Simulation summary

When neutral Ti on the Hf site in HfN3TiZr (space group Imm2) (30-atom cell) is calculated with BLYP, the average DOS within approximately ±0.4 eV of the Fermi level is 0.414 states/eV per atom.